{"formula": "orthorhombic ZrSiN2F2", "sg": "Fdd2", "case": "(010) facet, 9.8 Å thick layer", "xc": "DFT (PBEsol)", "electron affinity χ [eV]": 3.32}